1. bare, unpassivated (0001) surface of the α polymorph of Al2O3, surface Al atom (bonded to 3 O, and to 2 Cl of the adsorbate; 0.5 Å above the adsorbate-free surface's top heavy atom) beside reacted Si2Cl6 (split into Cl5Si2 (on Al and O) and Cl (on Al)), 0.73 nm⁻² coverage: HSE06 ΔSCF on r2SCAN+rVV10 geometries (remark: its lab check passed, but had no case like this; other products may be lower) core-level Al 2p3/2 binding-energy shift (relative to the substrate's own line) 0.68 eV